Calculated properties

Calculations on near-interface oxygen vacancy in a-HfO2/a-InGaZnO4 (0.5 Å into the amorphous InGaZnO4 from interface 2, total charge 0, reaction: the O vacancy + H2 → 2 H on its cations) with HISS (remark: one path at one site in one model; the H2 is bound to the site; not checked against measurements) yield a reverse energy barrier of 0.94 eV. With HSE06-D3(BJ)//r²SCAN+rVV10, we obtain for the etch step (*Si)3SiF + CF3(g) → (*Si)2SiF(CF3) + *Si• (CF3• breaking the Si-Si back bond) on F-terminated Si(111) with one F per top-layer Si atom (surface area of 1.15 nm² per cell) (remark: this method missed its lab check on barriers; its electronic state is in doubt; semilocal DFT tends to lower or remove radicals' barriers) a barrier for the reverse step, starting from an intermediate of 0.72 eV. With r²SCAN+rVV10, we obtain for near-interface oxygen vacancy in a-Al2O3/a-InGa3Zn2O8 (0.8 Å into the amorphous InGa3Zn2O8 from interface 2, total charge 0, reaction: the O vacancy + H2 → 2 H on its cations) (remark: one path at one site in one model; not checked against measurements) a reverse energy barrier of 1.36 eV. Calculations on a silicon dangling bond with three carbon back bonds near the interface between SiO2 and the polar surfaces of 4H-SiC (0.8 Å into the 4H-SiC from interface 1, the Si face, (0001), of 4H-SiC against SiO2, total charge 0, reaction: Si• + NH3 → Si-NH2 + H) with r²SCAN (remark: one path at one site in one model; an end point may not be fully relaxed; more than one step, with one saddle converged; not checked against measurements) yield a reverse energy barrier of 0.40 eV. With RPBE//r²SCAN+rVV10, we obtain for the etch step *ZrBr + HBr(g) → *ZrBr-Br + H (on 1 O) (HBr splitting its H-Br bond; once the site has reacted with 1 HBr) on clean m-ZrO2(-111) (surface area of 1.33 nm² per cell) (remark: not checked against measurements; a barrierless path may exist; a higher saddle may lie on the way; other bonds change too; the product isn't quite the equation's; the saddle covers only a later part of the step; the saddle covers only part of the step) a reverse activation barrier, E_a,rev of 0.39 eV. Calculations on a Si dangling bond (backed by three Si, a centre of the Pb family) near the interface of Si2N2O/Si(001) (0.8 Å into the Si from interface 1, total charge +1, reaction: Si-H → bare Si + H in a nearby bond) with r²SCAN (remark: one path at one site in one model; the same calculation in HSE06 missed its lab check) yield a reverse energy barrier of 0.86 eV. Calculations on the ligand transfer O* + Hhfac → O-H* + hfac*, which hands hfac to a top Si atom (originally bonded to 4 O) on amorphous SiO2 at a free-OH density of 1.4 nm⁻² (surface area of 1.45 nm² per cell) with RPBE//r²SCAN+rVV10 (remark: not checked against measurements; a higher saddle may lie on the way; one patch of a glass that a learned potential made; other bonds change too; the barrier may be largely the molecule's release from another site; the site is in a strained three-membered ring; the surface is metastable, as it has a lower form) yield a reverse activation barrier, E_a,rev of 1.16 eV. Calculations on a regular Al-O bond near the interface of Al2O3 on As-terminated In0.5Ga0.5As(001) (1.0 Å into the amorphous Al2O3 from interface 1, the upper As-terminated (001) face of In0.5Ga0.5As against Al2O3, total charge 0, reaction: Al-O + H2O → Al-OH + H-O) with RPBE (remark: one path at one site in one model; the bonds that change differ from those named; not checked against measurements) yield a reverse energy barrier of 2.46 eV. With RPBE//r²SCAN+rVV10, we obtain for the reaction NH3(g) → NH2* + H* (dissociative adsorption; NH2 goes to the Ga atom and H to the N atom) at two bonded surface atoms (bare Ga and bare N) on clean GaN(10-10) (1.32 nm² cell) (remark: r2SCAN+rVV10 missed its lab check on barriers; a state may be no true minimum) a barrier for the reverse reaction of 1.13 eV. Calculations on nitrogen vacancy (V_N) in the vicinity of the Al2O3/GaN(0001) interface (0.9 Å into the GaN from interface 2, the N face, (000-1), of GaN against Al2O3, total charge +2, reaction: H in the N vacancy → the vacancy + H on a nearby anion) with HSE06 (remark: one path at one site in one model; the products have a lower arrangement; not checked against measurements) yield a reverse energy barrier of 0.41 eV and a reaction energy ΔE_r (E_FS − E_IS) of 1.58 eV. Calculations on a regular Si-Si bond near the interface of SiO2 on relaxed Si0.25Ge0.75(001) (0.7 Å into the Si0.25Ge0.75 from interface 2, total charge +1, reaction: Si-H-Si → Si-Si + H on a nearby anion) with r²SCAN (remark: one path at one site in one model; the products have a lower arrangement; not checked against measurements) yield a reverse energy barrier of 1.29 eV and a reaction energy ΔE_r (E_FS − E_IS) of 0.61 eV. With rev-vdW-DF2//r²SCAN+rVV10, we obtain for the reaction MoO2Cl2 → MoOCl2* + O* (dissociative adsorption) on pristine Ru(0001) surface (A = 1.01 nm² per surface cell) (remark: r2SCAN+rVV10 missed its lab check on barriers; a higher saddle may lie on the way; other bonds change too; the saddle covers only a later part of the step; the saddle may be that of another motion) a barrier for the reverse reaction of 0.60 eV. Calculations on an unsaturated bond on a C atom bonded to three Si atoms, close to the interface of Al2O3 on 4H-SiC(0001) (0.9 Å into the 4H-SiC from interface 2, the C face, (000-1), of 4H-SiC against Al2O3, total charge +1, reaction: among the atoms of C-H + H in a bond of the channel, a step that breaks C-Si, C-H and Al-H and forms C-H and C-Al) with HISS (remark: one path at one site in one model; a more direct path may be much lower; the products have a lower arrangement; the same calculation in HSE06 missed its lab check) yield a reverse energy barrier of 0.69 eV. With HISS, we obtain for Si dangling bond back-bonded to two Si and one O near the SiO2/Si(001) interface (1.2 Å into the Si from interface 1, total charge +1, reaction: Si-H → H in one of that atom's back bonds) (remark: one path at one site in one model; the same calculation in HSE06 missed its lab check) a reverse energy barrier of 0.09 eV. With LC-ωPBE, we obtain for an O vacancy near the interface of amorphous SiO2 on amorphous InGaZnO4 (model 2) (5.4 Å into the amorphous SiO2 from interface 1, total charge 0, reaction: Si-Si + a free H atom → Si• + H-Si, or a bridge of H) (remark: one path at one site in one model; a doubtful saddle; no saddle lies above both ends; not checked against measurements) a reverse energy barrier of 1.05 eV. With HISS, we obtain for the •Si≡O3 defect near the interface of SiO2 on Si-strained Si0.75Ge0.25(001) (3.6 Å into the amorphous SiO2 from interface 2, total charge 0, reaction: Si-H + HF → Si-F + H2) (remark: one path at one site in one model; the products have a lower arrangement; not checked against measurements) a reverse energy barrier of 2.77 eV and a reaction energy ΔE_r (E_FS − E_IS) of -0.90 eV. Calculations on an N dangling bond (backed by three Si) near the interface of Si3N4 on Si(111) (5.2 Å into the amorphous Si3N4 from interface 1, total charge 0, reaction: N• + H2 → N-H + H) with r²SCAN+rVV10 (remark: one path at one site in one model; not checked against measurements) yield a reverse energy barrier of 0.20 eV. With RPBE//r²SCAN+rVV10, we obtain for the reaction N-H* + MoF6 → N-MoF5* + HF (first ligand exchange) on β-Si3N4(0001) with mixed NH2 (6.0 per nm²) and NH (6.0 per nm²) termination (A = 1.50 nm² per surface cell) (remark: r2SCAN+rVV10 missed its lab check on barriers; a lower path may exist; other bonds change too) an activation energy of the reverse reaction starting from the adsorbed products of 1.02 eV. With rev-vdW-DF2//r²SCAN+rVV10, we obtain for the ligand transfer F* + BCl3 → Cl* + BFCl2, which hands Cl to a top Hf atom (originally bonded to 5 F and 3 O; already with 2 Cl in place of as many F; already 2.8 Å from its original site) on F-terminated m-HfO2(-111) (18.3 F nm⁻²) (surface area of 1.31 nm² per cell) (remark: r2SCAN+rVV10 missed its lab check on barriers; a higher saddle may lie on the way; other bonds change too; the saddle covers only part of the step; the starting surface has a lower form; the surface is metastable, as it has a lower form) an E_a,rev (from the adsorbed products) of 0.70 eV. With HISS, we obtain for near-interface regular oxygen atom, a-HfO2 on a-In2O3 (6.5 Å into the amorphous In2O3 from interface 1, total charge +1, reaction: O-H → H on another O, sought towards the channel's middle) (remark: one path at one site in one model; the products have a lower arrangement; not checked against measurements) a reverse energy barrier of 0.47 eV. Calculations on the reaction F* + H* → HF(g) (recombinative desorption) at two neighbouring atoms of a step's edge (C-F and C-H) on otherwise H-terminated 4H-SiC(0001) with bilayer steps (A = 2.62 nm² per surface cell) with HSE06-D3(BJ)//r²SCAN+rVV10 (remark: r2SCAN+rVV10 missed its lab check on barriers; a higher saddle may lie on the way; a spin crossing wasn't calculated; its electronic state is in doubt; other bonds change too; the surface rearranged as it relaxed) yield an activation energy of the reverse reaction starting from the adsorbed products of 1.13 eV. Calculations on a Si dangling bond (backed by two Si and one Ge, a model of the Pb1 centre) near the interface of SiO2 on Si0.5Ge0.5(001) strained to the silicon lattice (1.0 Å into the Si0.5Ge0.5 from interface 1, total charge +1, reaction: Si-H + H on an anion → bare Si + H2) with r²SCAN (remark: one path at one site in one model; the products have a lower arrangement; a lower spin state wasn't relaxed; the same calculation in HSE06 missed its lab check) yield a reverse energy barrier of 0.42 eV. With r²SCAN, we obtain for Si dangling bond back-bonded to two Si and one O near the HfSiO4/Si(001) interface (0.6 Å into the Si from interface 2, the lower (001) face of Si against HfSiO4, total charge +1, reaction: Si-H + H on an anion → bare Si + H2) (remark: one path at one site in one model; the same calculation in HSE06 missed its lab check) a reverse energy barrier of 0.19 eV. Calculations on the etch step *Al + *OH + HBr(g) → *Al-Br + H2O(g) (HBr turning OH into H2O) on AlN(0001) with 3 OH + 1 H2O per four top-layer Al atoms, one on each (simulation cell of 1.00 nm²) with HSE06-D3(BJ)//r²SCAN+rVV10 (remark: not checked against measurements; a higher saddle may lie on the way; other bonds change too; the polar slab has an unscreened field; the saddle covers only a later part of the step; the saddle covers only part of the step; the saddle may be that of another motion; the surface is metastable, as it has a lower form) yield a reverse barrier height measured from the adsorbed product state of 0.10 eV. Calculations on the •Ge≡Ge3 defect near the GeO2/Ge(001) interface (0.9 Å into the Ge from interface 1, total charge +1, reaction: Ge-H + H in a bond of the channel → bare Ge + H2) with HISS (remark: one path at one site in one model; an end point may not be fully relaxed; more than one step, with one saddle converged; the path dips below its end; not checked against measurements) yield a reverse energy barrier of 0.89 eV. With HISS, we obtain for an O vacancy near the interface of amorphous Al2O3 on amorphous In3GaZn2O8 (2.2 Å into the amorphous Al2O3 from interface 1, total charge 0, reaction: the O vacancy + H2 → 2 H on its cations) (remark: one path at one site in one model; may include a change elsewhere in the stack; not checked against measurements) a reverse energy barrier of 0.44 eV. With r²SCAN, we obtain for an oxygen vacancy (V_O) in the vicinity of the β-Ga2O3(-201)/amorphous Al2O3 interface (6.0 Å into the β-Ga2O3 from interface 1, total charge 0, reaction: the O vacancy + H2 → 2 H on its cations) (remark: one path at one site in one model; not checked against measurements) a reverse energy barrier of 1.98 eV. Calculations on the reaction O-H* + W(NtBu)2(NMe2)2 → O-W(NtBu)2(NMe2)* + HNMe2 (first ligand exchange) on hydroxylated α-Al2O3(0001) surface (15.3 bridging OH nm⁻²) (A = 1.37 nm² per surface cell) with HSE06-D3(BJ)//r²SCAN+rVV10 (remark: r2SCAN+rVV10 missed its lab check on barriers; a lower path may exist; other bonds change too) yield an activation energy of the reverse reaction starting from the adsorbed products of 0.48 eV. With RPBE//r²SCAN+rVV10, we obtain for the reaction AlHMe2 → AlMe2* + H* (dissociative adsorption) on bare Ir(111) (1.02 nm² cell) (remark: r2SCAN+rVV10 missed its lab check on barriers; a higher saddle may lie on the way; other bonds change too; the saddle covers only a later part of the step; the saddle may be that of another motion) a barrier for the reverse reaction of 0.20 eV. Calculations on a regular In–O linkage near the interface of an amorphous Al2O3 film on a bixbyite In2O3(001) surface (0.3 Å into the amorphous Al2O3 from interface 1, total charge 0, reaction: In-O + H2 → In-H + H-O) with r²SCAN (remark: one path at one site in one model; the bonds that change differ from those named; the products have a lower arrangement; not checked against measurements) yield a reverse energy barrier of 0.65 eV and a reaction energy ΔE_r (E_FS − E_IS) of -0.42 eV. Calculations on a regular Al-Sn bond near the interface of amorphous Al2O3 on SnO(001) (0.7 Å into the SnO from interface 1, total charge 0, reaction: Al-Sn + H2 → Al-H + H-Sn) with r²SCAN+rVV10 (remark: one path at one site in one model; not checked against measurements) yield a reverse energy barrier of 0.21 eV. With HISS, we obtain for an N dangling bond (backed by two Si) near the interface of Si3N4 on the polar faces of GaN (3.3 Å into the amorphous Si3N4 from interface 2, the N face, (000-1), of GaN against Si3N4, total charge 0, reaction: N-H → bare N + H on a nearby anion) (remark: one path at one site in one model; not checked against measurements) a reverse energy barrier of 0.53 eV.